At the LC-ωPBE-D3(BJ)/SMD//B3LYP-D4 level, OH⁻-mediated Ge–Si bond scission in the SiGe model cluster GeH(SiH3)F-SiH3 in water (3 further explicit waters, etchant at 1 mol/L, associative path) (remark: this method missed its lab check; ωB97M-V's barriers for Ge and SiGe are far above those from measured etch rates) shows a Gibbs energy of activation at 25 °C taken as the largest increase from the reactants or any preceding minimum of 124.4 kJ/mol and a log10(k_Eyring/s⁻¹) per bond at 25 °C with 1 mol/L etchant of -9.0.

According to r2SCAN, an unsupported Ø 0.82 nm nanowire with [100] axial orientation, made of hafnium disilicide (No. 63) (12 atoms per repeat, as Hf4Si8, 300 K, current along the wire) (remark: not checked against measurements; partly reconstructed from the ideal cut) has a ballistic-limit conductance (chemical potential shift Δμ = -0.2 eV) of 3.81 G₀, a ballistic-limit conductance (chemical potential shift Δμ = -0.1 eV) of 3.33 G₀, a ballistic-limit conductance (chemical potential shift Δμ = +0.1 eV) of 2.80 G₀ and a ballistic-limit conductance (chemical potential shift Δμ = +0.2 eV) of 2.84 G₀.

At the DD-PBE0 on HSE06 geometries level, a N–Cl defect pair (N_O–Cl_O) in monoclinic zirconium dioxide (charge -1, spin 1/2, on the O site with 4 Zr at a mean 2.21 Å and the O site with 3 Zr at a mean 2.09 Å, about C1 symmetry, nucleus: Zr with 7 O at 2.06 to 2.28 Å, 3.11 Å from the atom with the most spin) (remark: hardly checked against measurements for such a metal; the orbital term is left out, and may be large; the isotropic part lacks core polarization) shows a Zr-91 spin-dipolar hyperfine constant A_dip (A∥ = A_iso + 2A_dip) of -6.92 MHz.

At the r2SCAN+rVV10 level, the reaction O-H* + SiH2(NEt2)2 → O-SiH2(NEt2)* + HNEt2 (first ligand exchange) on hydroxylated monoclinic HfO2 (-111) with terminal OH, bridging OH and H2O densities of 2.3, 2.3 and 2.3 nm⁻² respectively (1.31 nm² cell) (remark: not checked against measurements) shows a precursor-state adsorption energy before reaction (negative = bound) of -1.11 eV and an E(separated products, best site found) − E(separated reactants) of -1.29 eV.

At the TASK level, Sn_Ga defect near the interface between amorphous HfO2 and the amorphous InGaZnO4 beneath it (1.1 Å into the amorphous InGaZnO4 from interface 1) (remark: one site in one model; shallow levels aren't counted; a lower state of another sort isn't counted) shows a charge state stable throughout the band gap of amorphous InGaZnO4 of 1 e.

At the PBEsol ΔSCF on r2SCAN+rVV10 geometries level, a surface Zn atom (bonded to 3 O, and to Cl of the adsorbate; 1.3 Å below the adsorbate-free surface's top heavy atom) beside the adsorbed product of the step O-H* + GaCl3 → O-GaCl2* + HCl on hydroxylated wurtzite ZnO(0001), with 5.6 bridging OH per nm² (coverage 0.92 per nm²) (remark: its lab check passed, but had no case like this; the slab has an unscreened polarization field; the slab's own field lowers the top's lines by roughly 0.2 eV against the substrate's; its calibration, in a metal, may not carry over; the product may have lower forms) shows a Zn 2p3/2 core-level binding energy (CLBE, from the surface's pre-adsorption vacuum level, aligned to one measured peak) of 1024.63 eV.

At the CCSD(T) with measured sublimation enthalpies and rev-vdW-DF2's formation energy of the solid level, the reaction Ni(dmap)2(g) + 2 SiH4(g) → NiSi2(s) + Hdmap(g) + CH3N(CH3)CH2C(CH3)O(g) + 4 H2(g) (Hdmap: 1-dimethylamino-2-propanol, dmap: 1-dimethylamino-2-propoxide) shows a reaction enthalpy ΔH at T = 298 K of -0.94 eV.

At the rev-vdW-DF2//r2SCAN+rVV10 level, the reaction OH(surface) + HBr(g) → Br(surface) + H2O(g) on (110) face of hydroxylated rutile SnO2 (terminal OH: 4.7 nm⁻², bridging OH: 4.7 nm⁻²) with 4.7 OH nm⁻² replaced by Br (1.29 nm² cell) (remark: not checked against measurements; sensitive to the slab's thickness) shows an integral reaction energy at this coverage, averaged from zero coverage of -0.27 eV and a mean ΔE_rxn from 2.3 nm⁻² up to this coverage of -0.13 eV.